Computed values

Experimentally, Ga0.5In0.5As (alloy, F-43m) has a band gap of 0.81 eV. We ran DFT (r2SCAN) on InGaAs2 in Cm, #8 and found that its calculated band-gap energy is 0.3 eV.